r2SCAN predicts that BiPdSe (P2_13) has a lowest plasmon energy of 16.27 eV.
r2SCAN+rVV10 gives Ge5Te6 (R-3m) a lowest plasmon energy of 16.80 eV and a spectral width of the hyperbolic regime of 0.00 eV.
r2SCAN predicts that CrNi7 (P4/mmm) has a lowest plasmon energy of 11.23 eV.
r2SCAN gives SrPd5P2 (Immm) a lowest plasmon energy of 14.90 eV and a spectral width of the hyperbolic regime of 0.00 eV.
r2SCAN predicts that CaRuZn (Imma) has a lowest plasmon energy of 13.39 eV.
r2SCAN predicts that RuRhAl2 (Fm-3m) has a lowest plasmon energy of 19.90 eV.
r2SCAN predicts that Hf2TiRh3 (Immm) has a lowest plasmon energy of 12.56 eV and a spectral width of the hyperbolic regime of 0.00 eV.
r2SCAN predicts that Mn5SiC (Cmcm) has a lowest plasmon energy of 20.10 eV and a spectral width of the hyperbolic regime of 0.00 eV.
r2SCAN gives Mn3Co4Al (I4/mmm) a lowest plasmon energy of 16.55 eV and a spectral width of the hyperbolic regime of 0.00 eV.
r2SCAN predicts that Mg5Pd2 (P6_3/mmc) has a lowest plasmon energy of 9.58 eV.
r2SCAN gives YAuZn (P-62m) a lowest plasmon energy of 6.79 eV and a spectral width of the hyperbolic regime of 0.00 eV.
r2SCAN gives TaIrSi (Pnma) a lowest plasmon energy of 21.58 eV and a spectral width of the hyperbolic regime of 0.00 eV.